Relaxed structures from a DFT study of Pt on Si's site next to S on Si's site in Si (Fd-3m)

They can include metastable forms and reference structures, such as a clean host or a free molecule. Learned potentials proposed many of the starting structures, and made any amorphous part.

A periodic cell (PtSSi214, charge +2), relaxed in HSE06:
216
Lattice="16.3327 0 0 0 0 16.3327 0 -16.3327 0" pbc="T T T"
Si 11.568 -15.653 0.523
Si 0.684 -15.65 0.676
Si 6.147 -15.681 0.654
Si 3.418 -12.945 0.678
Si 8.854 -12.919 0.673
Si 14.3 -12.922 0.674
Si 0.679 -10.21 0.68
Si 6.125 -10.214 0.681
Si 11.571 -10.205 0.676
Si 3.389 -7.5 0.691
Si 8.841 -7.5 0.686
Si 14.276 -7.471 0.678
Si 0.675 -4.763 0.681
Si 6.07 -4.818 0.738
Si 11.54 -4.741 0.654
Si 3.388 -2.047 0.686
Si 14.302 -2.035 0.673
S 8.676 -2.213 0.851
Si 4.785 -14.311 2.045
Si 10.205 -14.33 1.974
Si 15.647 -14.294 2.029
Si 2.044 -11.581 2.037
Si 7.487 -11.57 2.041
Si 12.927 -11.574 2.029
Si 4.753 -8.864 2.044
Si 10.208 -8.854 2.043
Si 15.64 -8.845 2.037
Si 2.024 -6.135 2.044
Si 12.91 -6.104 2.045
Si 15.651 -3.402 2.041
Si 2.035 -0.68 2.043
Si 12.891 -0.683 1.974
Si 7.468 -6.17 2.06
Si 10.18 -3.488 2.127
Si 4.719 -3.421 2.06
Si 7.401 -0.709 2.127
Si 3.403 -15.659 3.399
Si 8.874 -15.681 3.38
Si 14.264 -15.648 3.371
Si 11.573 -12.957 3.372
Si 0.677 -12.936 3.398
Si 6.129 -12.935 3.398
Si 3.395 -10.221 3.406
Si 8.846 -10.214 3.402
Si 14.285 -10.212 3.398
Si 0.667 -7.493 3.406
Si 6.105 -7.515 3.423
Si 11.562 -7.485 3.399
Si 3.373 -4.784 3.423
Si 14.286 -4.759 3.398
Si 0.675 -2.042 3.402
Si 11.54 -2.015 3.38
Si 8.79 -4.818 3.457
Si 6.07 -2.099 3.457
Si 7.483 -14.311 4.743
Si 10.206 -11.589 4.743
Si 12.91 -3.406 4.743
Si 15.632 -0.682 4.743
Si 2.043 -14.293 4.757
Si 12.926 -14.295 4.753
Si 4.763 -11.579 4.765
Si 15.653 -11.569 4.756
Si 2.036 -8.852 4.764
Si 7.483 -8.864 4.774
Si 12.928 -8.846 4.757
Si 4.752 -6.136 4.775
Si 10.21 -6.147 4.786
Si 15.642 -6.126 4.765
Si 2.024 -3.405 4.774
Si 7.468 -3.421 4.809
Si 4.742 -0.678 4.786
Si 10.203 -0.686 4.781
Si 0.676 -15.655 6.11
Si 6.128 -15.659 6.124
Si 11.572 -15.649 6.125
Si 3.402 -12.937 6.125
Si 8.85 -12.945 6.109
Si 14.293 -12.929 6.113
Si 0.678 -10.21 6.124
Si 6.121 -10.221 6.132
Si 11.567 -10.213 6.11
Si 3.394 -7.495 6.134
Si 8.837 -7.5 6.139
Si 14.285 -7.486 6.125
Si 0.667 -4.767 6.132
Si 11.562 -4.76 6.124
Si 3.389 -2.052 6.139
Si 8.841 -2.047 6.139
Si 14.276 -2.039 6.109
Si 6.105 -4.784 6.154
Si 4.77 -14.293 7.485
Si 10.21 -14.29 7.482
Si 15.66 -14.287 7.472
Si 2.045 -11.569 7.482
Si 7.49 -11.581 7.484
Si 12.934 -11.562 7.472
Si 4.763 -8.852 7.491
Si 10.21 -8.851 7.49
Si 15.652 -8.844 7.482
Si 2.036 -6.125 7.491
Si 7.483 -6.135 7.503
Si 12.928 -6.118 7.485
Si 4.753 -3.405 7.503
Si 10.208 -3.404 7.492
Si 15.64 -3.398 7.484
Si 2.037 -0.678 7.49
Si 7.484 -0.68 7.492
Si 12.932 -0.678 7.482
Si 8.851 -15.65 8.844
Si 14.303 -15.647 8.831
Si 0.687 -12.929 8.84
Si 11.574 -12.919 8.831
Si 3.403 -10.21 8.849
Si 8.847 -10.21 8.849
Si 14.293 -10.202 8.84
Si 0.678 -7.485 8.849
Si 0.679 -2.041 8.849
Si 11.571 -2.037 8.844
Si 3.417 -15.655 8.852
Si 6.129 -12.936 8.85
Si 6.121 -7.493 8.86
Si 11.567 -7.471 8.852
Si 3.395 -4.767 8.86
Si 8.846 -4.763 8.853
Si 14.285 -4.759 8.85
Si 6.125 -2.042 8.853
Si 2.056 -14.287 10.2
Si 7.498 -14.294 10.213
Si 12.951 -14.27 10.178
Si 4.772 -11.569 10.207
Si 10.22 -11.563 10.202
Si 15.662 -11.559 10.198
Si 2.045 -8.844 10.208
Si 7.49 -8.845 10.22
Si 12.934 -8.833 10.2
Si 4.763 -6.126 10.218
Si 10.207 -6.104 10.228
Si 15.653 -6.117 10.207
Si 2.044 -3.398 10.22
Si 7.487 -3.402 10.209
Si 12.927 -3.391 10.213
Si 4.785 -0.682 10.228
Si 10.218 -0.671 10.201
Si 15.658 -0.669 10.202
Si 11.594 -15.627 11.529
Si 0.697 -15.647 11.558
Si 6.156 -15.648 11.596
Si 3.414 -12.929 11.568
Si 8.854 -12.922 11.56
Si 14.304 -12.917 11.556
Si 0.687 -10.202 11.567
Si 6.129 -10.212 11.575
Si 11.574 -10.192 11.558
Si 3.402 -7.486 11.575
Si 8.85 -7.471 11.584
Si 14.293 -7.474 11.567
Si 0.677 -4.759 11.575
Si 6.129 -4.759 11.574
Si 11.573 -4.733 11.596
Si 3.418 -2.039 11.584
Si 8.854 -2.035 11.558
Si 14.3 -2.035 11.56
Si 4.775 -14.295 12.934
Si 10.262 -14.262 12.901
Si 15.682 -14.27 12.909
Si 2.056 -11.562 12.926
Si 7.498 -11.574 12.933
Si 12.951 -11.539 12.909
Si 4.77 -8.846 12.932
Si 10.21 -8.843 12.928
Si 15.66 -8.833 12.926
Si 2.043 -6.118 12.932
Si 12.926 -6.114 12.934
Si 15.647 -3.391 12.933
Si 2.046 -0.678 12.928
Si 12.959 -0.626 12.901
Si 7.483 -6.104 12.95
Si 4.785 -3.406 12.95
Si 10.205 -3.335 12.969
Si 7.553 -0.683 12.969
Si 9.005 -15.653 14.292
Si 3.403 -15.649 14.288
Si 14.331 -15.627 14.266
Si 6.156 -12.958 14.287
Si 0.697 -12.919 14.286
Si 11.594 -12.89 14.266
Si 3.417 -10.213 14.293
Si 8.851 -10.205 14.289
Si 14.303 -10.192 14.286
Si 0.676 -7.471 14.293
Si 6.128 -7.485 14.298
Si 11.572 -7.486 14.288
Si 3.403 -4.76 14.298
Si 8.874 -4.742 14.32
Si 14.264 -4.733 14.287
Si 0.684 -2.037 14.289
Si 6.147 -2.015 14.32
Si 11.568 -1.884 14.292
Si 2.046 -14.29 15.65
Si 12.959 -14.262 15.598
Si 10.218 -11.562 15.642
Si 15.658 -11.563 15.64
Si 2.037 -8.851 15.65
Si 12.932 -8.843 15.65
Si 4.742 -6.147 15.65
Si 15.659 -0.671 15.642
Si 7.553 -14.33 15.655
Si 4.785 -11.589 15.654
Si 7.484 -8.854 15.652
Si 10.203 -6.142 15.657
Si 15.632 -6.104 15.654
Si 7.401 -3.488 15.68
Si 2.035 -3.404 15.652
Si 12.891 -3.335 15.655
Si 4.746 -0.686 15.657
Pt 10.097 -0.791 15.762

A periodic cell (PtSSi214, charge +2), relaxed in HSE06:
216
Lattice="16.3327 0 0 0 0 16.3327 0 -16.3327 0" pbc="T T T"
Pt 8.958 -1.93 0.569
Si 0.688 -15.65 0.68
Si 6.165 -15.719 0.677
Si 11.655 -15.567 0.651
Si 3.423 -12.95 0.678
Si 8.853 -12.912 0.674
Si 14.314 -12.908 0.682
Si 0.686 -10.203 0.682
Si 6.124 -10.212 0.682
Si 11.572 -10.201 0.68
Si 3.398 -7.491 0.691
Si 8.838 -7.492 0.689
Si 14.271 -7.466 0.678
Si 0.678 -4.765 0.682
Si 6.097 -4.792 0.733
Si 11.503 -4.724 0.676
Si 3.397 -2.051 0.689
Si 14.309 -2.036 0.674
Si 4.792 -14.322 2.044
Si 10.182 -14.313 2.011
Si 15.652 -14.294 2.033
Si 2.048 -11.583 2.038
Si 7.483 -11.569 2.044
Si 12.928 -11.569 2.033
Si 4.753 -8.863 2.046
Si 10.205 -8.85 2.042
Si 15.638 -8.842 2.038
Si 2.026 -6.136 2.046
Si 12.9 -6.097 2.044
Si 10.051 -3.401 2.04
Si 15.653 -3.406 2.044
Si 7.487 -0.838 2.04
Si 2.039 -0.685 2.042
Si 12.909 -0.707 2.012
Si 7.462 -6.165 2.065
Si 4.724 -3.427 2.065
Si 3.408 -15.664 3.399
Si 8.851 -15.719 3.362
Si 14.271 -15.649 3.381
Si 11.573 -12.951 3.381
Si 0.681 -12.936 3.399
Si 6.129 -12.941 3.398
Si 3.396 -10.222 3.406
Si 8.846 -10.212 3.403
Si 14.286 -10.209 3.399
Si 0.667 -7.493 3.406
Si 6.104 -7.515 3.423
Si 11.558 -7.481 3.399
Si 3.374 -4.785 3.423
Si 8.794 -4.792 3.43
Si 14.281 -4.76 3.398
Si 6.096 -2.096 3.431
Si 0.678 -2.044 3.403
Si 11.503 -2.038 3.362
Si 7.483 -14.322 4.735
Si 10.206 -11.584 4.747
Si 12.9 -3.406 4.735
Si 15.638 -0.683 4.747
Si 2.046 -14.295 4.757
Si 12.926 -14.295 4.758
Si 4.763 -11.58 4.764
Si 15.653 -11.568 4.756
Si 2.036 -8.853 4.764
Si 7.482 -8.863 4.774
Si 12.926 -8.843 4.757
Si 4.752 -6.138 4.776
Si 10.202 -6.133 4.771
Si 15.642 -6.126 4.764
Si 2.027 -3.407 4.774
Si 7.462 -3.428 4.803
Si 4.756 -0.687 4.771
Si 10.202 -0.687 4.773
Si 0.679 -15.656 6.111
Si 6.128 -15.664 6.119
Si 11.569 -15.652 6.122
Si 8.849 -12.95 6.104
Si 3.403 -12.938 6.124
Si 14.293 -12.929 6.114
Si 0.678 -10.211 6.124
Si 6.122 -10.221 6.131
Si 11.566 -10.21 6.111
Si 3.393 -7.496 6.134
Si 8.836 -7.491 6.129
Si 14.284 -7.486 6.124
Si 0.668 -4.768 6.131
Si 11.558 -4.761 6.119
Si 3.398 -2.053 6.129
Si 8.838 -2.051 6.13
Si 14.271 -2.04 6.104
Si 6.104 -4.785 6.153
Si 4.77 -14.295 7.481
Si 10.209 -14.291 7.479
Si 15.66 -14.287 7.471
Si 2.045 -11.569 7.482
Si 7.489 -11.583 7.48
Si 12.935 -11.561 7.471
Si 4.763 -8.853 7.491
Si 10.209 -8.845 7.483
Si 15.652 -8.844 7.482
Si 2.036 -6.126 7.491
Si 7.482 -6.136 7.501
Si 12.926 -6.119 7.481
Si 4.753 -3.407 7.501
Si 10.204 -3.404 7.488
Si 15.639 -3.4 7.48
Si 2.044 -0.68 7.483
Si 7.485 -0.685 7.488
Si 12.931 -0.68 7.479
Si 3.416 -15.656 8.848
Si 8.848 -15.65 8.839
Si 14.302 -15.649 8.828
Si 0.687 -12.93 8.84
Si 6.128 -12.936 8.846
Si 11.573 -12.919 8.828
Si 3.403 -10.211 8.849
Si 8.845 -10.203 8.841
Si 14.292 -10.202 8.84
Si 0.678 -7.486 8.849
Si 11.566 -7.473 8.848
Si 8.846 -4.765 8.85
Si 14.286 -4.761 8.846
Si 0.686 -2.044 8.841
Si 6.124 -2.044 8.85
Si 11.572 -2.042 8.839
Si 6.121 -7.493 8.86
Si 3.396 -4.768 8.86
Si 2.056 -14.287 10.199
Si 7.494 -14.294 10.207
Si 12.951 -14.271 10.177
Si 4.771 -11.568 10.206
Si 10.219 -11.554 10.193
Si 15.662 -11.56 10.198
Si 2.045 -8.844 10.207
Si 7.489 -8.842 10.221
Si 12.935 -8.833 10.199
Si 4.763 -6.126 10.218
Si 10.206 -6.109 10.222
Si 15.653 -6.118 10.206
Si 2.048 -3.4 10.221
Si 7.483 -3.406 10.207
Si 12.928 -3.395 10.207
Si 4.78 -0.683 10.222
Si 10.214 -0.675 10.192
Si 15.667 -0.67 10.193
Si 11.588 -15.634 11.523
Si 8.846 -12.907 11.546
Si 14.314 -2.044 11.546
Si 0.699 -15.649 11.557
Si 6.146 -15.649 11.589
Si 3.413 -12.929 11.567
Si 14.303 -12.918 11.556
Si 0.687 -10.202 11.567
Si 6.128 -10.209 11.574
Si 11.572 -10.19 11.557
Si 3.403 -7.486 11.576
Si 8.849 -7.466 11.589
Si 14.293 -7.476 11.567
Si 0.681 -4.761 11.574
Si 6.129 -4.76 11.579
Si 11.573 -4.743 11.589
Si 3.423 -2.04 11.588
Si 8.853 -2.036 11.55
Si 4.77 -14.295 12.933
Si 15.682 -14.271 12.909
Si 10.266 -14.236 12.875
Si 2.056 -11.561 12.925
Si 7.494 -11.569 12.932
Si 12.951 -11.539 12.909
Si 4.771 -8.843 12.933
Si 10.209 -8.841 12.929
Si 15.661 -8.833 12.925
Si 2.046 -6.119 12.933
Si 12.926 -6.12 12.933
Si 15.652 -3.395 12.932
Si 2.048 -0.68 12.929
Si 12.985 -0.623 12.874
Si 7.483 -6.097 12.96
Si 4.792 -3.406 12.96
Si 10.182 -3.374 12.951
Si 7.516 -0.707 12.951
Si 8.876 -15.567 14.205
Si 11.655 -2.013 14.205
Si 3.405 -15.652 14.291
Si 14.337 -15.634 14.272
Si 6.146 -12.951 14.287
Si 0.699 -12.919 14.287
Si 11.588 -12.885 14.272
Si 3.416 -10.21 14.294
Si 8.847 -10.201 14.288
Si 14.302 -10.19 14.287
Si 0.679 -7.473 14.294
Si 6.128 -7.48 14.302
Si 11.569 -7.484 14.291
Si 3.409 -4.761 14.302
Si 14.271 -4.743 14.287
Si 0.688 -2.042 14.288
Si 8.851 -4.724 14.357
Si 6.165 -2.038 14.357
S 10.38 -0.51 15.48
Si 12.985 -14.237 15.594
Si 10.214 -11.554 15.646
Si 15.667 -11.554 15.641
Si 15.667 -0.675 15.646
Si 2.048 -14.291 15.65
Si 7.516 -14.313 15.678
Si 4.78 -11.584 15.653
Si 2.045 -8.845 15.651
Si 7.485 -8.85 15.655
Si 12.931 -8.841 15.65
Si 4.756 -6.133 15.658
Si 10.202 -6.135 15.658
Si 15.638 -6.109 15.653
Si 2.039 -3.404 15.655
Si 12.909 -3.374 15.678
Si 4.754 -0.687 15.658
Si 7.488 -3.401 15.808

A periodic cell (PtSSi214, charge +1, net moment 1 μB), relaxed in HSE06:
216
Lattice="16.3327 0 0 0 0 16.3327 0 -16.3327 0" pbc="T T T"
Si 11.6 -15.689 0.649
Si 0.647 -4.732 0.648
Si 11.559 -4.746 0.599
Si 6.136 -15.654 0.681
Si 0.725 -15.608 0.724
Si 3.413 -12.918 0.689
Si 8.865 -12.948 0.678
Si 14.295 -12.918 0.683
Si 0.676 -10.194 0.68
Si 6.123 -10.21 0.681
Si 11.567 -10.204 0.677
Si 3.384 -7.468 0.677
Si 8.837 -7.494 0.676
Si 14.271 -7.467 0.676
Si 6.127 -4.766 0.678
Si 8.857 -2.06 0.681
Si 3.415 -2.037 0.683
S 14.451 -1.884 0.841
Si 4.78 -14.283 2.041
Si 10.233 -14.32 2.04
Si 2.047 -11.551 2.04
Si 7.497 -11.576 2.038
Si 12.929 -11.561 2.04
Si 4.756 -8.837 2.038
Si 10.206 -8.844 2.037
Si 15.642 -8.831 2.031
Si 2.013 -6.1 2.04
Si 7.486 -6.127 2.039
Si 12.897 -6.1 2.007
Si 4.771 -3.403 2.041
Si 10.215 -3.433 2.021
Si 7.497 -0.688 2.034
Si 15.667 -14.254 2.054
Si 15.719 -3.372 2.119
Si 2.08 -0.664 2.054
Si 12.961 -0.619 2.118
Si 8.853 -15.66 3.397
Si 3.428 -15.634 3.417
Si 14.341 -15.607 3.45
Si 0.696 -12.904 3.416
Si 6.136 -12.926 3.406
Si 11.576 -12.933 3.396
Si 3.406 -10.197 3.405
Si 8.85 -10.208 3.399
Si 14.29 -10.196 3.398
Si 0.673 -7.479 3.396
Si 6.123 -7.483 3.4
Si 11.564 -7.477 3.397
Si 3.4 -4.757 3.396
Si 8.845 -4.769 3.406
Si 14.254 -4.742 3.38
Si 11.588 -2.079 3.382
Si 6.134 -2.042 3.4
Si 0.728 -1.99 3.451
Si 15.652 -6.102 4.742
Si 10.23 -0.68 4.744
Si 2.053 -14.279 4.77
Si 7.496 -14.293 4.763
Si 12.928 -14.271 4.782
Si 4.768 -11.564 4.764
Si 10.21 -11.574 4.758
Si 15.653 -11.55 4.766
Si 2.039 -8.837 4.762
Si 7.483 -8.849 4.758
Si 12.927 -8.84 4.757
Si 4.758 -6.123 4.758
Si 10.202 -6.129 4.764
Si 2.062 -3.404 4.783
Si 7.487 -3.404 4.763
Si 12.933 -3.399 4.783
Si 4.781 -0.678 4.768
Si 15.669 -0.663 4.805
Si 6.137 -15.65 6.13
Si 11.575 -15.654 6.125
Si 0.701 -15.631 6.148
Si 3.411 -12.922 6.133
Si 8.853 -12.932 6.126
Si 14.301 -12.914 6.133
Si 0.682 -10.197 6.129
Si 6.126 -10.206 6.126
Si 11.57 -10.212 6.118
Si 3.401 -7.481 6.125
Si 8.842 -7.491 6.123
Si 14.288 -7.473 6.11
Si 0.678 -4.758 6.124
Si 6.119 -4.763 6.121
Si 11.563 -4.77 6.127
Si 3.419 -2.031 6.134
Si 8.859 -2.044 6.112
Si 14.296 -2.036 6.138
Si 4.77 -14.29 7.49
Si 10.211 -14.295 7.488
Si 15.657 -14.276 7.496
Si 2.042 -11.563 7.49
Si 7.487 -11.572 7.485
Si 12.929 -11.565 7.492
Si 10.203 -8.859 7.478
Si 4.761 -8.846 7.484
Si 15.649 -8.836 7.483
Si 2.038 -6.122 7.486
Si 7.475 -6.13 7.478
Si 12.928 -6.127 7.483
Si 4.768 -3.403 7.492
Si 10.206 -3.404 7.483
Si 15.656 -3.401 7.491
Si 2.056 -0.675 7.496
Si 7.498 -0.683 7.485
Si 12.931 -0.676 7.491
Si 14.295 -15.645 8.846
Si 8.846 -10.215 8.848
Si 0.677 -7.481 8.849
Si 6.118 -7.488 8.847
Si 11.565 -7.498 8.833
Si 3.398 -4.761 8.848
Si 8.836 -4.768 8.833
Si 14.289 -4.765 8.843
Si 0.688 -2.038 8.845
Si 11.568 -2.044 8.843
Si 8.853 -15.656 8.851
Si 3.412 -15.648 8.86
Si 0.685 -12.92 8.86
Si 6.129 -12.931 8.851
Si 11.573 -12.937 8.851
Si 3.402 -10.205 8.851
Si 14.291 -10.205 8.85
Si 6.129 -2.042 8.852
Si 2.045 -14.288 10.218
Si 7.489 -14.296 10.21
Si 12.934 -14.299 10.217
Si 4.763 -11.57 10.209
Si 10.207 -11.579 10.209
Si 15.65 -11.568 10.223
Si 7.479 -8.855 10.205
Si 2.036 -8.845 10.209
Si 12.923 -8.848 10.206
Si 4.754 -6.126 10.207
Si 10.19 -6.143 10.179
Si 15.646 -6.121 10.209
Si 2.039 -3.399 10.211
Si 7.486 -3.41 10.208
Si 12.925 -3.408 10.2
Si 4.766 -0.682 10.223
Si 10.213 -0.688 10.212
Si 15.658 -0.675 10.197
Si 11.548 -4.787 11.528
Si 14.298 -2.039 11.545
Si 0.678 -15.655 11.572
Si 6.135 -15.656 11.579
Si 11.576 -15.669 11.579
Si 3.406 -12.928 11.577
Si 8.85 -12.942 11.574
Si 14.29 -12.942 11.586
Si 0.676 -10.198 11.578
Si 6.121 -10.213 11.572
Si 11.566 -10.215 11.566
Si 3.393 -7.485 11.573
Si 8.839 -7.494 11.562
Si 14.282 -7.483 11.565
Si 0.675 -4.76 11.568
Si 6.117 -4.768 11.565
Si 8.851 -2.051 11.568
Si 3.392 -2.042 11.584
Si 4.768 -14.295 12.933
Si 10.217 -14.307 12.934
Si 2.037 -11.566 12.933
Si 7.484 -11.579 12.93
Si 12.93 -11.569 12.932
Si 4.754 -8.851 12.929
Si 10.199 -8.858 12.923
Si 15.64 -8.833 12.934
Si 2.029 -6.117 12.931
Si 7.471 -6.137 12.921
Si 12.895 -6.128 12.908
Si 4.763 -3.403 12.932
Si 10.203 -3.446 12.91
Si 15.617 -3.408 12.923
Si 7.5 -0.693 12.935
Si 12.928 -0.734 12.937
Si 15.655 -14.314 12.953
Si 2.021 -0.677 12.952
Si 3.405 -15.654 14.297
Si 8.894 -15.7 14.297
Si 14.261 -15.683 14.311
Si 0.677 -12.929 14.297
Si 6.136 -12.945 14.297
Si 11.567 -12.931 14.289
Si 3.387 -10.198 14.296
Si 8.841 -10.216 14.29
Si 14.285 -10.202 14.292
Si 6.115 -7.494 14.289
Si 11.55 -7.492 14.28
Si 0.635 -7.438 14.294
Si 3.402 -4.766 14.288
Si 8.833 -4.785 14.28
Si 14.142 -4.674 14.253
Si 11.649 -2.208 14.272
Si 0.654 -2.073 14.308
Si 6.129 -2.047 14.293
Si 2.061 -14.272 15.649
Si 4.766 -11.566 15.65
Si 7.479 -8.854 15.65
Si 2.013 -8.817 15.649
Si 12.92 -8.839 15.645
Si 10.19 -6.138 15.644
Si 15.553 -6.048 15.635
Si 7.49 -3.412 15.647
Si 10.28 -0.783 15.641
Si 7.516 -14.319 15.65
Si 12.936 -14.281 15.655
Si 10.209 -11.571 15.651
Si 15.652 -11.559 15.651
Si 4.761 -6.124 15.651
Si 2.054 -3.396 15.654
Si 4.773 -0.679 15.651
Si 15.718 -0.618 15.682
Pt 13.028 -3.315 15.782

A periodic cell (PtSSi214, charge -1, net moment 1 μB), relaxed in HSE06:
216
Lattice="16.3327 0 0 0 0 16.3327 0 -16.3327 0" pbc="T T T"
Si 11.774 -4.559 0.616
Si 6.132 -15.658 0.68
Si 11.609 -15.725 0.682
Si 8.869 -12.951 0.683
Si 14.312 -12.956 0.675
Si 3.409 -12.924 0.689
Si 0.675 -10.201 0.68
Si 6.147 -10.186 0.684
Si 11.576 -10.21 0.68
Si 3.382 -7.463 0.683
Si 14.277 -7.461 0.685
Si 8.904 -7.428 0.678
Si 6.123 -4.757 0.68
Si 0.607 -4.724 0.682
Si 8.872 -2.056 0.685
Si 3.377 -2.021 0.675
S 15.705 -0.623 0.773
Si 0.881 -15.451 0.923
Si 15.385 -3.344 1.837
Si 12.988 -0.944 1.839
Si 4.771 -14.298 2.048
Si 10.245 -14.329 2.034
Si 2.034 -11.561 2.049
Si 7.498 -11.577 2.039
Si 12.938 -11.587 2.031
Si 4.756 -8.834 2.039
Si 10.208 -8.847 2.039
Si 15.643 -8.834 2.035
Si 2.004 -6.088 2.034
Si 7.486 -6.124 2.039
Si 12.895 -6.099 2.029
Si 4.746 -3.394 2.031
Si 10.234 -3.437 2.029
Si 7.499 -0.69 2.035
Si 15.657 -14.211 2.155
Si 2.121 -0.676 2.154
Si 14.245 -15.76 3.293
Si 0.571 -2.087 3.291
Si 8.858 -15.66 3.398
Si 6.131 -12.929 3.403
Si 11.579 -12.948 3.398
Si 3.404 -10.202 3.403
Si 8.85 -10.21 3.4
Si 14.289 -10.207 3.395
Si 0.673 -7.475 3.398
Si 6.123 -7.482 3.4
Si 11.562 -7.481 3.391
Si 3.385 -4.753 3.398
Si 8.852 -4.771 3.391
Si 14.274 -4.763 3.371
Si 11.57 -2.059 3.371
Si 6.126 -2.043 3.395
Si 3.467 -15.648 3.481
Si 0.685 -12.865 3.481
Si 12.942 -14.347 4.718
Si 15.644 -6.107 4.748
Si 1.985 -3.391 4.717
Si 12.914 -3.419 4.749
Si 10.225 -0.689 4.748
Si 15.636 -0.697 4.716
Si 2.051 -14.282 4.786
Si 7.496 -14.295 4.761
Si 4.765 -11.568 4.764
Si 10.218 -11.574 4.757
Si 15.642 -11.527 4.807
Si 2.037 -8.836 4.761
Si 7.485 -8.848 4.763
Si 12.926 -8.841 4.751
Si 4.759 -6.115 4.757
Si 10.2 -6.133 4.76
Si 7.492 -3.407 4.751
Si 4.805 -0.69 4.807
Si 0.666 -15.667 6.096
Si 6.15 -15.651 6.146
Si 11.569 -15.656 6.116
Si 14.282 -12.95 6.104
Si 3.41 -12.923 6.141
Si 8.853 -12.93 6.122
Si 0.682 -10.183 6.146
Si 6.125 -10.207 6.127
Si 11.572 -10.205 6.12
Si 3.403 -7.48 6.122
Si 8.845 -7.488 6.13
Si 14.288 -7.48 6.112
Si 0.677 -4.764 6.116
Si 6.128 -4.76 6.12
Si 11.561 -4.772 6.12
Si 3.382 -2.051 6.103
Si 8.853 -2.044 6.112
Si 14.283 -2.05 6.099
Si 4.774 -14.29 7.494
Si 10.211 -14.294 7.484
Si 15.65 -14.299 7.469
Si 2.043 -11.559 7.494
Si 7.49 -11.57 7.487
Si 12.929 -11.572 7.48
Si 4.763 -8.843 7.487
Si 10.21 -8.848 7.491
Si 15.643 -8.836 7.489
Si 2.039 -6.121 7.484
Si 7.484 -6.122 7.491
Si 12.921 -6.131 7.48
Si 4.76 -3.403 7.48
Si 10.201 -3.411 7.48
Si 15.642 -3.405 7.471
Si 2.034 -0.683 7.469
Si 7.496 -0.689 7.489
Si 12.928 -0.69 7.471
Si 3.401 -15.658 8.836
Si 8.839 -15.654 8.839
Si 14.286 -15.657 8.831
Si 0.675 -12.932 8.837
Si 11.567 -12.926 8.847
Si 0.678 -7.493 8.839
Si 3.407 -4.765 8.846
Si 14.283 -4.769 8.834
Si 0.676 -2.046 8.831
Si 11.564 -2.05 8.834
Si 6.131 -12.928 8.856
Si 3.405 -10.202 8.856
Si 8.848 -10.209 8.853
Si 14.285 -10.197 8.858
Si 6.124 -7.484 8.853
Si 11.569 -7.485 8.859
Si 8.848 -4.764 8.858
Si 6.135 -2.048 8.858
Si 2.044 -14.289 10.196
Si 7.491 -14.292 10.214
Si 12.927 -14.296 10.198
Si 4.767 -11.565 10.214
Si 10.211 -11.566 10.218
Si 15.647 -11.573 10.207
Si 2.041 -8.841 10.214
Si 7.488 -8.844 10.215
Si 12.931 -8.823 10.243
Si 4.767 -6.122 10.218
Si 10.214 -6.119 10.224
Si 15.639 -6.148 10.183
Si 2.036 -3.405 10.198
Si 7.509 -3.402 10.243
Si 12.921 -3.412 10.198
Si 4.76 -0.685 10.207
Si 10.184 -0.693 10.183
Si 15.645 -0.688 10.191
Si 0.678 -15.655 11.542
Si 11.522 -15.656 11.516
Si 0.677 -4.81 11.516
Si 14.283 -2.05 11.547
Si 6.128 -15.659 11.568
Si 3.402 -12.931 11.568
Si 8.851 -12.929 11.582
Si 14.289 -12.941 11.57
Si 0.673 -10.205 11.568
Si 6.127 -10.205 11.578
Si 11.57 -10.204 11.587
Si 3.403 -7.482 11.581
Si 8.849 -7.484 11.579
Si 14.282 -7.434 11.62
Si 6.129 -4.763 11.587
Si 11.575 -4.758 11.594
Si 8.898 -2.051 11.62
Si 3.392 -2.044 11.571
Si 4.764 -14.296 12.93
Si 10.213 -14.302 12.932
Si 15.648 -14.323 12.92
Si 2.036 -11.569 12.929
Si 7.489 -11.565 12.941
Si 12.932 -11.58 12.939
Si 4.768 -8.843 12.941
Si 10.219 -8.829 12.949
Si 15.645 -8.84 12.932
Si 2.031 -6.12 12.932
Si 7.504 -6.114 12.949
Si 15.633 -3.487 12.855
Si 4.753 -3.401 12.939
Si 2.01 -0.684 12.92
Si 7.493 -0.688 12.932
Si 12.845 -0.7 12.855
Si 12.949 -6.029 13.026
Si 10.304 -3.383 13.026
Si 14.218 -15.704 14.182
Si 0.63 -2.115 14.183
Si 3.399 -15.673 14.278
Si 8.871 -15.683 14.292
Si 11.588 -12.957 14.306
Si 0.659 -12.933 14.278
Si 6.131 -12.938 14.299
Si 3.395 -10.202 14.299
Si 8.858 -10.202 14.301
Si 14.286 -10.204 14.295
Si 0.65 -7.462 14.292
Si 6.131 -7.475 14.301
Si 11.573 -7.448 14.311
Si 8.884 -4.759 14.311
Si 3.376 -4.745 14.306
Si 6.128 -2.047 14.295
Si 14.229 -4.56 14.438
Si 11.773 -2.105 14.438
Si 15.021 -1.313 15.224
Si 2.061 -14.272 15.613
Si 15.609 -6.081 15.643
Si 10.252 -0.724 15.643
Si 12.954 -14.35 15.651
Si 7.505 -14.308 15.652
Si 4.776 -11.556 15.661
Si 10.221 -11.58 15.653
Si 15.649 -11.568 15.653
Si 2.025 -8.828 15.652
Si 7.522 -8.811 15.663
Si 12.929 -8.835 15.655
Si 4.753 -6.112 15.653
Si 10.315 -6.017 15.705
Si 1.983 -3.38 15.651
Si 7.498 -3.403 15.655
Si 4.764 -0.684 15.653
Pt 13.408 -2.926 16.051
